DFT results

We ran PBE on a substitutional mercury impurity at the lithium site (Hg_{Li}) in ordered Na₀.₅Li₀.₅NbO₃ (space group R3, no. 146) (1 out of 4) (remark: doubtful: it includes the strain energy of another functional's geometry) and found that its substitutional energy is 4.02 eV.
When a substitutional phosphorus impurity at the sulfur site (P_{S}) in beta-GaS (space group P6₃/mmc, no. 194) (1 out of 16) is calculated with r2SCAN+D3(BJ), the substitutional energy is 2.07 eV.
We ran MACE-MPA-0+D3(BJ) (machine-learned potential) on Se substituting for I in CdHgBr2I2 (space group P-4m2) (1 in 8) and found that its substitutional energy is 1.52 eV.
We ran WC on a substitutional aluminum impurity at the silicon site (Al_{Si}) (site 2 of 2) in ordered Ge₁.₅Si₁.₅N₄ (space group C2, no. 5) (1 out of 6) (remark: doubtful: it includes the strain energy of another functional's geometry) and found that its substitutional energy is 0.75 eV.